{"compound": "ZnO (zinc(II) oxide)", "space_group": "P63mc", "system": "Co_Zn at the (11-20) prismatic stacking fault, 1/2[1-101] shift, net charge 0 in units of the elementary charge", "method": "r2SCAN meta-GGA", "remark": "not checked against measurements", "segregation energy (on the site nearest the fault plane, negative if bound) [eV]": -0.033}
{"compound": "a-SiO2 with 4.1 F/nm²", "system": "RuO4 adsorbed, lateral cell area: 1.45 nm²", "method": "r2SCAN+rVV10", "remark": "one patch of a glass that a learned potential made; the slab has a lower form", "change in the cell's dipole moment on adsorption (positive if its positive end points outward) [e Å]": 0.02, "zero-point correction to the adsorption energy [eV]": 0.02, "harmonic entropy of adsorption (250 °C, 1 bar) [J/(mol K)]": -136}
{"compound": "β-trisilicon tetranitride", "system": "P_Si-B_Si complex, charge +1, spin 1/2, about C1 symmetry, nucleus: Si with 4 N at 1.72 to 1.82 Å, 1.82 Å from the atom with the most spin", "method": "PBEsol on HSE06 geometries", "remark": "the isotropic part lacks core polarization", "isotropic ²⁹Si hyperfine coupling a [MHz]": 18.3, "axial ²⁹Si hyperfine coupling b (A∥ = a + 2b) [MHz]": 0.21}
{"compound": "the gas-phase reaction TiI3 → TiI2 + I", "method": "PBE0-D3(BJ)", "bond dissociation enthalpy at 298 K [kJ/mol]": 279.2, "reaction entropy at 298 K and 1 bar [J/(mol K)]": 130}
{"compound": "bare CoSi2(111), ending in a Si-Co-Si trilayer versus amorphous HfO2 with 6.7 OH per nm²", "system": "initial uptake of MoO2Cl2 with no inhibitor, partial pressure of the precursor: 10 Pa", "method": "transition-state theory on rev-vdW-DF2//r2SCAN+rVV10 (no better than guessing on published processes)", "remark": "this method missed its lab check on sticking probabilities; first steps on ideal surfaces, not a film's selectivity; one patch of a glass that a learned potential made; this approach missed its lab check on selectivity; uptake on CoSi2(111) may be too high", "log10 of the uptake rate on CoSi2(111) over that on HfO2 (250 °C)": 0.0, "log10 of the uptake rate on CoSi2(111) over that on HfO2 (400 °C)": 0.1}
{"compound": "gaseous pentakis(dimethylamido)tantalum (Ta(NMe2)5)", "system": "Ta atom (bonded to 5 N), isolated molecule", "method": "PBEsol ΔSCF on r2SCAN+rVV10 geometries", "remark": "its lab check passed, but lacked some of these elements; less sure for a transition metal in a compound", "core-level Ta 4f7/2 binding-energy shift (relative to Ta bonded to 5 Cl in gaseous TaCl5) [eV]": -4.35}
{"compound": "adsorbed Al(CH3)Cl2 on Al-terminated Al3Ti(110)", "method": "detailed balance with unit sticking on optB88-vdW//rev-vdW-DF2", "remark": "the same calculation in rev-vdW-DF2 missed its lab check on binding energies", "log10 of the desorption rate constant in s⁻¹ (200 °C)": -1.0, "log10 of the desorption rate constant in s⁻¹ (300 °C)": 2.1, "log10 of the desorption rate constant in s⁻¹ (400 °C)": 4.2}
{"compound": "substitutional K on the Li site at the 180° (11-20) domain wall of LiNbO3 (R3c)", "system": "Y wall, defect charge 0, fractional position (0.25, 0.25, 0.25) in the non-polar parent's rhombohedral cell, areal density one defect per 82 Å²", "method": "LDA on r2SCAN+rVV10 geometries", "remark": "not checked against measurements", "barrier for the wall to step through the defect (easier direction) [eV]": 0.056, "barrier for the wall to step through the defect (harder direction) [eV]": 0.145, "highest overall climb for the wall to pass the defect (easier direction) [eV]": 0.277, "highest overall climb for the wall to pass the defect (harder direction) [eV]": 0.280, "barrier for the same area of wall without the defect [eV]": 0.141}
{"compound": "amorphous HfO2 with 6.7×10¹⁴ OH/cm²", "system": "inhibitor layer of phenylphosphonic acid (bound by PhPO3H2 + OH* → PC6H5O3* + H* + H2O), lateral cell area: 1.19 nm²", "method": "HSE06-D3(BJ)//r2SCAN+rVV10", "remark": "r2SCAN+rVV10 missed its lab check on layers' densities and losses; one patch of a glass that a learned potential made; the first product reacted further", "saturation coverage (until sites run out or further molecules gain over 1.0 eV less than the first) [molecules per nm²]": 2.5}
{"compound": "fluorinated anatase TiO2(101), with 5.2 terminal F and 5.2 bridging F per nm²", "system": "etch step *TiF2 + *O + HF(g) + HF(g) → *TiF2-F + *O-H + HF(g) (HF splitting its H-F bond over TiF2 and O, with a second HF as the proton's relay), 1.16 nm² cell", "method": "HSE06-D3(BJ)//r2SCAN+rVV10", "lowest unoccupied level of the slab (after the step, with any gaseous product gone, relative to vacuum) [eV]": -6.45}
{"compound": "the reaction cyclo[CH2CH2CHCHCH]* → CpH* + H* on W(110)", "method": "rev-vdW-DF2", "remark": "this method missed its lab check", "activation barrier from the adsorbed reactant [eV]": 0.15}
{"compound": "elementary step RuCl2(CO)2* → RuCl(CO)2* + Cl* on the Ru/Si-terminated (110) surface of RuSi in the CsCl structure type", "method": "r2SCAN+rVV10//rev-vdW-DF2", "remark": "this method puts whole depositions too far uphill", "reaction energy (each species adsorbed separately) [eV]": 0.20}
{"compound": "elementary step CH3OH* + * → CH3O* + H* on Al3Ta(110) with Al termination", "method": "rev-vdW-DF2", "remark": "this method missed its lab check", "activation barrier from the adsorbed reactant [eV]": 0.48, "energy of the transition state relative to the gas-phase reactant [eV]": -0.26}
{"compound": "gas-phase formation of NbClF4 and SiH2ClF from NbF5 and SiH2Cl2 via ligand exchange", "method": "CCSD(T)//ωB97X-D3(BJ)", "remark": "not checked against measurements", "reaction enthalpy at 298 K [kJ/mol]": -20.8}
{"compound": "Si dangling bond (back-bonded to two Ge and one O) near the HfO2/SiO2/Si0.75Ge0.25(001) interface with Si0.75Ge0.25 strained to Si", "system": "0.4 Å into the Si0.75Ge0.25 from interface 4, the lower (001) face of Si0.75Ge0.25 against SiO2, total charge 0, reaction: among the atoms of Si-Cl + H2O, a step that breaks Si-Cl and forms Si-O, Hf-Cl and Cl-H", "method": "HISS + transition-state theory with a kT/h prefactor", "remark": "one path at one site in one model; a more direct path may be much lower; not checked against measurements", "log10 of the zero-point-corrected reverse rate per second (at 125 °C)": -7.6, "log10 of the zero-point-corrected reverse rate per second (at 400 °C)": 1.0}
{"compound": "HfNi3 intermetallic", "space_group": "R-3m", "system": "relaxed using the r2SCAN functional", "method": "HSE06 + Boltzmann transport with a constant relaxation time", "remark": "the same calculation in r2SCAN missed its lab check on Hall coefficients for a constant mean free path; the mean Hall coefficient's sign depends on the scattering that is assumed; so anisotropic that a polycrystal's value can lie far from the mean", "ordinary weak-field Hall coefficient at 295 K (negative if electron-like) (field along a) [×10⁻¹⁰ m³/C]": 5.21, "ordinary weak-field Hall coefficient at 295 K (negative if electron-like) (field along c) [×10⁻¹⁰ m³/C]": 29.9, "ordinary weak-field Hall coefficient at 295 K (negative if electron-like) (averaged over directions) [×10⁻¹⁰ m³/C]": 13.4}
{"compound": "Ca/V co-substituted wurtzite AlN with cation-site fractions of 4.17% Ca and 2.08% V", "system": "zero stress, one Al45Ca2VN48 SQS supercell, coherent switching path through the planar layered-hexagonal structure", "method": "HSE06 on r2SCAN+rVV10 geometries", "remark": "not checked against measurements", "switching barrier [meV per formula unit]": 206.0}
{"compound": "substitutional Sn–S vacancy complex, with Sn at the Mo site, in freestanding monolayer 2H-MoS2", "method": "r2SCAN+rVV10", "remark": "not checked against measurements", "formation energy when neutral (from α-Sn, bcc Mo and α-S) [eV]": 7.06}
{"compound": "Si(001)-(2×1) surface terminated with hydrogen except at the reaction site", "system": "band of the Si-H stretch of SiH bonded to Cl and two Si (one mode per cell) at the reacting site before the step Cl* + H* → HCl(g) (with one atom from each of two neighbouring top atoms that aren't dimerised (SiH-Cl and GeH-H); each site atom also has an outer H), lateral cell size 2.4 nm²", "method": "r2SCAN+rVV10", "mean length of the stretching bonds [Å]": 1.490, "Cartesian force constant between the bond's two atoms (along the bond) [eV/Å²]": 15.8}
{"compound": "low-density a-InGaZnO4 model with ρ = 5.24 g·cm⁻³", "system": "O atom (bonded to 1 In, 1 Ga and 1 Zn; 3.89 Å from the defect) at an O vacancy (charge 0; the missing O was bonded to 2 Ga and 2 Zn; nearest metals Ga at 1.5 Å, Ga at 1.6 Å, Zn at 2.5 Å, Zn at 3.3 Å and Zn at 3.6 Å)", "method": "r2SCAN meta-GGA", "remark": "such values missed their lab check; a learned potential made the glass", "quadrupole coupling C_Q of ¹⁷O [MHz]": 4.08, "field-gradient asymmetry η": 0.32}
{"compound": "fragmentation of RhH into rhodium and hydrogen atoms in the vapor phase", "method": "CCSD(T)//ωB97X-D3(BJ)", "remark": "not checked against measurements; a ground state's spin is unsure; an atom's spin-orbit lowering may be too small", "bond dissociation energy at 0 K [eV]": 2.88}
{"compound": "CHCOH adsorbed on Ru(0001)", "method": "r2SCAN+rVV10//rev-vdW-DF2", "remark": "the same calculation in rev-vdW-DF2 missed its lab check on binding energies", "harmonic free energy of adsorption at 10 Pa (200 °C) [eV]": -2.61, "harmonic free energy of adsorption at 10 Pa (300 °C) [eV]": -2.34, "harmonic free energy of adsorption at 10 Pa (400 °C) [eV]": -2.06}
{"compound": "the reaction SiF2CH3* → CH3* + SiF2* on Si-terminated tetragonal WSi2(112)", "method": "harmonic transition-state theory on RPBE//rev-vdW-DF2", "remark": "only an estimate, as no saddle converged", "log10 of the forward rate constant in s⁻¹ (200 °C)": -0.8, "log10 of the forward rate constant in s⁻¹ (300 °C)": 1.4, "log10 of the forward rate constant in s⁻¹ (400 °C)": 2.9, "log10 of the backward rate constant in s⁻¹ (300 °C, per site at unit coverages)": 2.2}
{"compound": "a-In–Ga–Zn–O with cation ratio In:Ga:Zn = 5:1:6", "system": "O atom (bonded to 4 Zn; 1.83 Å from the defect) at an O vacancy (charge +2; the missing O was bonded to 1 In and 3 Zn; nearest metals Zn at 1.8 Å, Zn at 2.4 Å, Zn at 2.5 Å, Zn at 2.9 Å and In at 3.2 Å)", "method": "r2SCAN meta-GGA", "remark": "not checked against measurements; a learned potential made the glass; without the cell's charged background, about 0.2 eV higher per unit of positive charge; with the core hole its sign may differ", "initial-state O 1s binding-energy shift (relative to its element's mean in the defect-free film) [eV]": 0.62, "initial-state O 1s binding-energy shift (relative to the same atom without the defect) [eV]": 0.57}